We ran r2SCAN on MgZnBr4 in P21/c and found that its net magnetization is 0.00 μ_B/atom.

When the (100) surface plane of tetragonal Ag1 Cu1 Li4 Sb2 in P$\bar{4}$m2 is calculated with r²SCAN+rVV10, the surface energy γ is 0.68 J m-2.

When tetragonal Cs1 Mn1 O2 in I$\bar{4}$2d is calculated with r²SCAN+U, the density is 4.83 g/cm3, the signed distance to the hull of all other phases (positive above) is 120 meV atom⁻¹ and the DOS at E$_F$ is 0.32 per eV per atom.

We ran r²SCAN+U on trigonal Cr1 Hf1 O6 Sb1 in P$\bar{3}$1c and found that its theoretical hydrostatic band-gap deformation potential (∂E$_g$/∂ ln V) is -1.37 eV, its bandgap shift per unit pressure is 6.3 meV per GPa, its theoretical volume deformation potential of the minimum direct band gap is -1.39 eV and its relative change in magnetic moments Δm/m at ΔV/V = +1% is 0.16 %.